{"formula": "tetragonal CoNi5Pt2", "sg": "No. 139", "xc": "r2SCAN meta-GGA", "states at the Fermi level [per eV per atom]": 1.03}
{"formula": "Ti3Ir2CuGaAl2", "sg": "Amm2", "xc": "r2SCAN meta-GGA", "states at the Fermi level [per eV per atom]": 0.27}
{"formula": "tetragonal NiPdSn4", "sg": "No. 123", "xc": "r2SCAN meta-GGA", "states at the Fermi level [per eV per atom]": 0.37}
{"formula": "rhombohedral Ni4As3Se5", "sg": "No. 146", "xc": "r2SCAN meta-GGA", "states at the Fermi level [per eV per atom]": 0.40}
{"formula": "monoclinic CoAu2Sn4", "sg": "No. 12", "xc": "r2SCAN meta-GGA", "states at the Fermi level [per eV per atom]": 0.41}
{"formula": "Mg5In3", "sg": "Cmmm", "xc": "r2SCAN meta-GGA", "states at the Fermi level [per eV per atom]": 0.37}
{"formula": "orthorhombic Y5Co5In", "sg": "No. 63", "xc": "r2SCAN meta-GGA", "states at the Fermi level [per eV per atom]": 0.54}
{"formula": "tetragonal La3NiAl", "sg": "No. 136", "xc": "r2SCAN meta-GGA", "states at the Fermi level [per eV per atom]": 0.82}